CCSD(T)//ωB97X-D3(BJ) predicts that the appearance of O⁺ from gaseous SiOI under electron impact (co-products: SiI + 2 e⁻) (remark: not checked against measurements) has a thermochemical threshold at 0 K of 19.10 eV.
transition-state theory on rev-vdW-DF2//r2SCAN+rVV10 predicts that the reaction O-H* + RuCp2 → O-Ru(C5H5)* + CpH (RuCp2 = bis(cyclopentadienyl)ruthenium) at a full inhibitor layer of bis(dimethylamino)dimethylsilane (bound by SiMe2(NMe2)2 + H* → SiC4H12N* + C2H7N; 0.7 per nm²) on methylated amorphous SiO2 (a model of SiOCH), with 2.8 Si-CH3 and 1.4 OH per nm² (1.45 nm² cell, gas at 10 Pa) (remark: not checked against measurements; one patch of a glass that a learned potential made; the slab may have a lower form; with estimated vibrations) has a log10 of the net rate per site in s⁻¹ at 150 °C, ignoring competing reactions of -25.9, a log10 of the net rate per site in s⁻¹ at 250 °C, ignoring competing reactions of -20.1 and a log10 of the net rate per site in s⁻¹ at 350 °C, ignoring competing reactions of -16.2.
PBE0-D3(BJ)/SMD//B3LYP-D4 with 12 explicit outer waters gives the aqueous equilibrium [Hg(H2O)6]²⁺ + C2H7NO ⇌ [Hg(C2H7NO)(H2O)3]²⁺ + 3 H2O (ligand, in any protonation state: ethanolamine) (remark: the same calculation in ωB97M-V/SMD missed its lab check; the method's mean absolute error on like measurements is 2.2 log units) a decadic logarithm of the complexation constant at 25 °C of 11.0.
ωB97M-V/C-PCM//B3LYP-D4 predicts that the aqueous oxidation of the Si-H bond of SiH3-H by peracetic acid (3 further explicit waters, etchant at 1 mol/L, one-step oxidation) (remark: this method missed its lab check) has a Δ‡G at 25 °C (greatest increase from the reactants or any preceding local minimum) of 146.5 kJ mol⁻¹ and a log10 of the reaction rate per bond in 1/s from the Eyring equation at 25 °C with 1 M etchant of -12.9.
transition-state theory on HSE06-D3(BJ)//r2SCAN+rVV10 predicts that the reaction H(g) + Cl* → HCl(g) (abstraction by a radical) at a surface Ge atom next to Si on Cl-covered Si(001)-2×1 (2.36 nm² cell) (remark: r2SCAN+rVV10 missed its lab check on barriers) has a log10 of the reaction rate per free site in s⁻¹ from the gas at 1 Torr and 400 °C of 4.9, a log10 of the reaction rate per free site in s⁻¹ from the gas at 1 Torr and 600 °C of 5.2 and a log10 of the reaction rate per free site in s⁻¹ from the gas at 1 Torr and 800 °C of 5.4.
LAK on r2SCAN geometries gives an O atom (neighbours Zn at 1.91 Å (which has 3 O), In at 2.07 Å (5 O), In at 2.15 Å (3 O); 2.88 Å from the defect) at an O vacancy holding one H (charge 0; as H on metal; the missing O was bonded to 2 In, 1 Ga and 1 Zn; nearest metals Zn at 2.0 Å, Ga at 2.2 Å, In at 2.6 Å, In at 2.9 Å and Ga at 3.2 Å) in amorphous InGaZnO4 of low density (4.75 g/cm³) (remark: not checked against measurements; a learned potential made the glass; this form is never the stable one in HSE06) a contact hyperfine parameter for O-17 of -134 MHz, a principal ¹⁷O HFCC (smallest in magnitude) of -125 MHz, a ¹⁷O hyperfine coupling A_yy (intermediate-magnitude principal value) of -126 MHz and a ¹⁷O hyperfine principal value (largest in magnitude) of -151 MHz.
LDA gives rutile-structured TiO2 with Ti-site Sn substitution (4 in 8 f.u.) (one special quasirandom structure, stress-free, Cm, axes referred to ideal rutile with a ≤ b, single-domain state at 0 K, strain held fixed) (remark: the same calculation in r2SCAN+rVV10 missed its lab check; the cell is polar, so this may be a frozen ferroelectric's response; undoped rutile TiO2 comes out much too soft) a c-axis relative permittivity between −1 and +1 MV/cm of 41.7, an electric polarisation induced by a 1 MV/cm field in the less polarisable sense of the c axis of 3.60 μC cm⁻², an energy storage density at 1 MV/cm in the stiffer direction along the c axis of 1.79 J/cm³, a field-induced polarization at 1 MV/cm along c (softer field polarity) of 3.61 μC cm⁻² and an electrostatic energy density stored under a field of 1 MV/cm applied in the softer sense of the c axis of 1.80 J/cm³.
r2SCAN+rVV10 gives Zr-doped layered hexagonal GaN with charge-compensating cation vacancies (Zr on 6.25%, vacancies on 2.08% of cation sites), layers held flat (zero stress, one Ga44Zr3N48 special quasirandom structure (SQS)) an effective coordination number around Ga of 3.5, a mean interatomic distance from Ga to its bonded neighbors of 1.936 Å, an effective coordination number around Zr of 4.4, a mean interatomic distance from Zr to its bonded neighbors of 2.085 Å, an effective coordination number around N of 3.5 and a mean interatomic distance from N to its bonded neighbors of 1.945 Å.
LAK on r2SCAN geometries gives a Zn atom (bonded to 4 O; 3.89 Å from the defect) at interstitial H (charge +1; as a hydroxyl; nearest metals Ga at 2.4 Å, Zn at 2.6 Å, Zn at 2.7 Å, Zn at 2.8 Å and Ga at 3.2 Å) in amorphous 1:3:6 indium-gallium-zinc oxide (remark: such values missed their lab check; a learned potential made the glass) a C_Q(⁶⁷Zn) of 16.0 MHz.
GGA-PBEsol gives an α-In2Se3-type monolayer of In2Se3 (at -1% biaxial strain, relaxed from a polar start, fourfold metal below and sixfold above) (remark: not checked against measurements; another form is lower than the polar one) a lattice constant a of 3.983 Å, a distance between the top and bottom atomic planes of 6.79 Å, a height of the middle anion above the metals' mean of 0.421 Å, a 2D sheet polarization normal to the plane (positive toward the top) of -11.02 pC/m, an electric potential of the vacuum above relative to the vacuum below of -1.245 V and a mean in-plane 2D stress (positive if tensile) of -0.99 N/m.
GGA-PBEsol predicts that a TiN/a-Al2O3/TiN metal–insulator–metal (MIM) stack with (001) electrode faces (interface (2)) (remark: one small model of the interface; the same calculation in HSE06 failed its lab check on electron barriers) has a hole barrier height from the Fermi level to the oxide VBM of 3.17 eV.
r2SCAN+rVV10 predicts that polar orthorhombic (Pca21) ZrO2 with Ca on 3.12% of the cation sites, compensating vacancies on 1.56% of the O sites and uncompensated vacancies on 1.56% of the O sites (stress-free, one quasi-random Zr31CaO62 cell, uniform polarization reversal with oxygen crossing the cation planes, through Pbcm) (remark: not checked against measurements) has a polarization switching barrier of 127.2 meV per formula unit, an energy difference between the reversed and initial states at fixed dopant positions of 8.1 meV per formula unit and a spontaneous polarization P_s (half the switched charge along c) of 65.5 μC cm⁻².
rev-vdW-DF2//r2SCAN+rVV10 predicts that MoO2Cl2 adsorbed on a full inhibitor layer of aniline (bound by aniline + OH* → C6H6N* + H2O; 2.7 per nm²) on native oxide of molybdenum, modeled as amorphous MoO3 with 4.1 OH per nm² (simulation cell cross-section 1.46 nm²) (remark: not checked against measurements; one patch of a glass that a learned potential made) has an adsorption energy for molecular (undissociated) adsorption, negative if favorable of -0.67 eV.
ωB97M-V without VV10//ωB97X-D3(BJ) gives gaseous PCl2(OtBu) (name: (tert-butoxy)dichlorophosphine) (remark: not checked against measurements) an isotropic static electronic polarizability of 16.0 Å^3.
PBE0-D3(BJ)//ωB97X-D3(BJ) gives gaseous TaCl(NH2)⁻ (triplet, anion of: amidochlorotantalum) (remark: the singlet is spin-contaminated, so the true gap is probably about twice this; a ground state's spin is unsure) a S–T gap E_singlet − E_triplet (without ZPVE) of 0.23 eV.
r2SCAN-D4//rev-vdW-DF2 predicts that solid Ga(PMe3)H3 (crystal of discrete molecules packed in P21/m, 2 f.u. in the primitive cell) (remark: the same calculation in rev-vdW-DF2 missed its lab check on differences between like compounds) has a static sublimation energy without vibrational contributions of 79.3 kJ mol⁻¹, a subl. enthalpy (298 K) of 73.8 kJ mol⁻¹ and a D4 dispersion contribution to the static sublimation energy of 35.5 kJ mol⁻¹.
r2SCAN+rVV10 gives a free-standing (211) film of 5 cation layers cut from antipolar orthorhombic (Pbca) ZrO2 (indexed on a 10.1 × 5.3 × 5.1 Å cell, with 4 H2O taken up on each face per 91 Å² cell) (remark: not checked against measurements) a layer-averaged bond length for cation layer 1 (layer 1 outermost, both faces averaged) of 2.157 Å, a layer-averaged bond length for cation layer 2 (layer 1 outermost, both faces averaged) of 2.151 Å and a layer-averaged bond length for cation layer 3 (layer 1 outermost, both faces averaged) of 2.150 Å.
RPBE//r2SCAN+rVV10 predicts that initially bare Cu(100), after adsorbing 15.8 N per nm² (1.01 nm² cell) (remark: a rebuilt layer, which a real surface needn't reach; r2SCAN+rVV10 missed its lab check on level shifts) has an electronic work function of 4.55 eV and a work-function difference, modified minus unmodified surface of 0.21 eV.
r2SCAN+rVV10 predicts that the reaction [C2H3O2]* + Mo(PhEt)2 → [C2H3O2]Mo(PhEt)* + PhEt (Mo(PhEt)2 = bis(ethylbenzene)molybdenum) at a full inhibitor layer of acetic acid (bound by AcOH → C2H3O2* + ½ H2; 5.6 per nm²) on pristine (100) surface of TiN (simulation cell cross-section 1.78 nm²) (remark: a spectator ligand has slipped on or left its metal; an unconfirmed saddle) has a TS bond length of the reacting Mo–O pair of 2.96 Å, a shortest of 6 reacting Mo–C distances in the TS geometry of 2.21 Å and a longest of the 6 reacting Mo–C distances at the transition state of 3.30 Å.
rev-vdW-DF2 gives the reaction CH2C(CH)CH2* → CH2C(C)CH2* + H* on Mo(111) (remark: not checked against measurements) a reaction energy with each species adsorbed separately of -0.50 eV.
PBEsol on HSE06 geometries predicts that an indium self-interstitial in InP (charge +2, spin 1/2, about Td symmetry, nucleus: P with 4 In at 2.55 Å, 10.55 Å from the atom with the most spin, mean of 12 alike) has a Voronoi spin population of the atom of 0.004 electrons.
rev-vdW-DF2//r2SCAN+rVV10 predicts that the etch step (*Si)GeI3 → *SiI + GeI2(g) (GeI2 leaving) on Si(111) surface with each topmost Si atom bonded to one H atom (supercell cross-section 1.15 nm²) (remark: r2SCAN+rVV10 missed its lab check on desorption) has a reaction energy to separated products of 0.60 eV.
DLPNO-CCSD(T)/CBS//B3LYP-D4 plus ωB97M-V/SMD solvation predicts that the reaction H2O2 + Sn(OH)3(OSn(OH)3) → Sn(OH)3(OOH) + Sn(OH)4 in aqueous solution (undissociated solutes at 1 mol L⁻¹ in pure water, no explicit solvent molecules) (remark: checked against only a few measurements) has a free energy of reaction ΔG_r (T = 25 °C) of 12.4 kJ mol⁻¹.
r2SCAN+rVV10 predicts that zinc- and hafnium-codoped wurtzite AlN, with 25% and 25% of cation sites occupied, respectively (zero stress, one Al24Zn12Hf12N48 special quasirandom structure (SQS)) (remark: this method missed its lab check) has an ε_xx^∞ (x ⊥ c) of 5.46 and a high-frequency dielectric constant parallel to the c axis of 5.71.
HSE06 (relaxed in HSE06) gives N_O in amorphous In-Ga-Zn-O (In:Ga:Zn = 3:1:2) (3-fold O site, pre-defect bonds to In of 2.07/2.13/2.15 Å) (remark: a learned potential made the glass; not checked against measurements, and a related check on crystals missed; one site in one model; includes a lasting rearrangement of the glass) a (+1/0) charge transition level below the CBM of 0.58 eV, a (+1/-1) charge transition level above the VBM of 2.26 eV and a (+1/0) charge transition level above the VBM of 1.80 eV.
r²SCAN gives a vacancy of Zr next to interstitial H in HfZrO4 in Pc (polar orthorhombic phase, Hf and Zr in alternate (001) planes, charge -1, C1 symmetry, atom: the defect's H, with 1 O as neighbours) an on-site IFC along the stiffest principal axis (rest of the lattice fixed) of 43.5 eV/Å², an on-site IFC (intermediate axis, other atoms fixed) of 3.67 eV/Å², an on-site IFC (softest axis, other atoms fixed) of 1.11 eV/Å² and a harmonic zero-point energy difference (H minus D) of 88 meV.
r²SCAN gives a Zn atom (bonded to 5 O; 3.85 Å from the defect) at an O vacancy holding one H (charge +1; as H on metal; the missing O was bonded to 2 Ga and 1 Zn; nearest metals Zn at 1.9 Å, Ga at 1.9 Å, Ga at 1.9 Å, Ga at 3.2 Å and Ga at 3.4 Å) in amorphous 1:1:4 indium-gallium-zinc oxide (remark: such values missed their lab check; a learned potential made the glass; the sign means little, as η is near 1) a C_Q(⁶⁷Zn) of -29.9 MHz and an EFG tensor asymmetry of 0.90.
r²SCAN gives lithium substituting for gallium in GaN (ground-state configuration in each charge state) (remark: not checked against measurements) a relaxation volume in charge state 0 of 1.7 Å^3, a rate of change of formation energy with (001) in-plane biaxial tensile strain at charge 0 of -54 meV/%, a strain derivative of the defect formation energy for uniaxial stress along [100] (tensile strain positive), charge state 0, minimum over defect orientations of -50 meV/% and a rate of change of the formation energy with uniaxial-stress tensile strain along [100], q = 0, highest value over orientations of -2 meV/%.
scalar-relativistic MP2 gives a single gas-phase pair of neutral Fe and Au atoms (lowest-energy electronic solution found, head-on encounter, energy as E_CM) (remark: not checked against measurements) a distance of closest approach at 1 eV of 1.871 Å, a distance of closest approach at 3 eV of 1.778 Å, a distance of closest approach at 10 eV of 1.597 Å, a distance of closest approach at 30 eV of 1.368 Å and a distance of closest approach at 100 eV of 1.097 Å.
GGA-PBEsol predicts that a single Mo adatom on Ta(110) with Ni in a quarter of its top layer (remark: the added element's arrangement is assumed) has an energy change upon incorporation by exchange with a surface atom of -0.890 eV.
B2GP-PLYP-D3(BJ)//ωB97X-D3(BJ) predicts that the electron-attachment-induced cleavage of vapor-phase Re(O)H into neutral ReO and the atomic hydrogen anion (remark: not checked against measurements; a ground state's spin is unsure; lacks the spin-orbit correction) has a thermochemical threshold at 0 K of 2.59 eV.
PBEsol + non-self-consistent spin-orbit coupling on rescaled r2SCAN geometries predicts that a free-standing 0.84 nm diameter [2-1-10] nanowire of NbSi2 in P6222 (18 atoms per repeat, as Nb6Si12) (remark: partly reconstructed from the ideal cut) has a DOS at E_F of 0.387 states/(eV atom).